Calculated properties

formula, symmetry, functional, result
Mn3HgB, "Pm-3m, no. 221", r2SCAN, magnetic moment per atom 2.0 μB per atom
NaCuTe, "Pnma, no. 62", DD-r2SCANH with spin-orbit coupling, calculated bandgap 1.7 eV
Cr3Re2, "I4/mmm, no. 139", PBE, modulus of elasticity in shear 119 GPa; Young's modulus (Y) 316 GPa
CsMn2Zn2As3, "P4mm, no. 99", r2SCAN+rVV10, maximum local magnetic moment 3.94 Bohr magnetons; saturation magnetization 0.00 T; energy advantage of parallel spin alignment over the best alternative arrangement -416 meV per magnetic atom